Computed values

compound & system & theory & remark & result \\
\hline
an antiparallel bilayer of GaSe-type AlS in AbbA CbbC stacking & sites lettered from the bottom, anions in capitals & HSE06-D3(BJ) on r²SCAN+rVV10 geometries & not checked against measurements; sensitive to the layer spacing, which this method didn't relax & ΔE w.r.t. AbbA BaaB stacking 2.30 meV per unit cell \\
hydroxylated m-HfO$_{2}$(-111) (2.3 terminal OH and 2.3 μ-OH per nm²) & band of the Mo-O stretch of O bonded to Mo (the lower in wavenumber of 2 such; one mode per cell) at the reacting site after the step O-H* + MoOCl4 → O-MoOCl3* + HCl, computational cell 1.3 nm² in area & r²SCAN+rVV10 & not checked against measurements; other bonds also changed, which the equation doesn't show; the product may have lower forms & absolute IR intensity A per cell (E-field perpendicular to the surface) 19 km/mol \\
dissociation of adsorbed Ir(hfac)(CO)$_{2}$ into adsorbed Ir(CF$_{3}$C(O)CC(CF$_{3}$)O)(CO)$_{2}$ and adsorbed H on Ir(211) carrying 2.2 preadsorbed B atoms per nm² & 1.82 nm² cell, hfac: hexafluoroacetylacetonate & rev-vdW-DF2 & this method missed its lab check on clean surfaces' barriers & activation barrier relative to the adsorbed reactant 1.13 eV; E$_{a}$,app (from the gas-phase reactant) -2.21 eV \\
CH$_{3}$OH* → CH$_{3}$O* + H* on Rh(111) precovered with 3.0 PF$_{3}$/nm² & slab area 1.01 × 10⁻¹⁴ cm² per cell & rev-vdW-DF2 & this method missed its lab check on clean surfaces' barriers & activation barrier relative to the adsorbed reactant 0.89 eV; activation energy of the reverse reaction from the separately adsorbed products 1.00 eV; TS energy shift, covered minus clean surface, gas-referenced -0.04 eV \\
(CH$_{3}$)$_{3}$CNH$_{2}$* → CH$_{3}$C(CH$_{2}$)(CH$_{3}$)NH$_{2}$* + H* on ethylbenzene-precovered Ru(0001) (1.3 molecules/nm²) & 1.59 nm² cell, PhEt: ethylbenzene & harmonic transition-state theory on optB88-vdW//rev-vdW-DF2 & the same calculation in rev-vdW-DF2 missed its lab check on clean surfaces' barriers; any barrier to entering the layer is left out; may be too fast, as any rise to the separated fragments isn't counted & log10(reaction probability per collision from the gas) at 300 °C, site blocking by the layer ignored -0.2 \\
gas-phase dissociative electron attachment e⁻ + Pt(MeCp)HMe2 → Pt(MeCp)Me2 + H⁻ & - & PBE0-D3(BJ)//ωB97X-D3(BJ) & not checked against measurements & 0 K thermochemical threshold energy 2.18 eV \\
heavily tin-doped GaN (P63mc, 2.78% of the nitrogen replaced, 1.2×10²¹ dopant atoms/cm³) & periodic neutral impurities, r2SCAN lattice of the undoped host, spin-orbit coupling neglected & LAK on r²SCAN geometries & not checked against measurements & computed band centre of the majority-spin Sn p impurity band in the band gap above the VBM 1.35 eV; computed majority-spin Sn p in-gap band minimum relative to the VBM 0.93 eV; computed E$_{top}$(Sn p, majority spin, in gap) − E$_{VBM}$ 1.75 eV; occupation of the in-gap majority-spin Sn p state 100 %; majority-spin Sn p gap-level weight on Sn 35 % \\
[Bi(C$_{2}$H$_{7}$NO)(OH)(H$_{2}$O)$_{3}$]²⁺ complex in water & pentagonal pyramidal, singlet, ligand bound by 1 alcohol OH and 1 amine N, protonated at coordinated alcohol O; ligand, in any protonation state: ethanolamine & B3LYP-D4/C-PCM with no outer waters & - & oxygen–hydrogen bond length for the most positive hydrogen 0.973 Å; vibrational ZPE 487.5 kJ/mol; CN_Bi 6 \\
silicon (111) surface terminated with one OH group per outermost atom & band of the rock of CH3 bonded to Si (the highest in wavenumber of 3 such; 3 modes per cell) at the reacting site after the step O-H* + SiMe3(NMe2) → O-SiMe3* + HNMe2, computational cell 1.2 nm² in area & PBEsol & not checked against measurements; an idealized termination; the product may have lower forms; rough, from few k-points & in-plane IR intensity per cell (x + y) 270 km/mol \\
amorphous InGaZnO$_{4}$ with a surface OH density of 6.9 nm⁻² & band of the twist of SiH2 bonded to N and O (mixed with the C-C stretch of CH3 bonded to C; one mode per cell) at the reacting site before the step O-H* + O-SiH2(NHtBu)* → (O)2SiH2* + tBuNH2 (earlier: SiH2(NHtBu)2 binds at O-H and loses NHtBu as tBuNH2), computational cell 1.2 nm² in area & rev-vdW-DF2 & not checked against measurements; one small patch, and a learned potential made the glass & absolute IR intensity A per cell (E-field perpendicular to the surface) 0.0 km/mol \\
α-SiO$_{2}$(0001) (quartz) with 9.7 geminal Si–OH per nm² & one impact of a neutral 50 eV Ar atom, incident along the normal, aimed at a point 0.1 Å from the highest Si atom, on a line that passes 1.36 Å from O at the top and 1.42 Å from O 0.2 Å below the top, slab at 0 K, at the moment of the greatest force on the projectile & PBEsol on r²SCAN geometries & not checked against measurements; one trajectory, not a mean & E$_{pot}$ relative to the resting slab plus the isolated projectile 22.05 eV \\
Si(001)–Si$_{3}$N$_{4}$ interface & Si atom (bonded to 3 Si at 2.36 to 2.50 Å; 2.1 Å from the defect's centre; 8.2 Å into the Si from the other interface) at a Si vacancy (charge 0; 9.3 Å into the Si from the interface) in a stack & r²SCAN ΔSCF on HSE06 geometries & atoms' shifts narrowly missed their lab check; one small model of the interface; the frozen core made Si's shifts 12% too large in test molecules & Si 2p binding energy shift with respect to the average in the interior of defect-free silicon -0.03 eV \\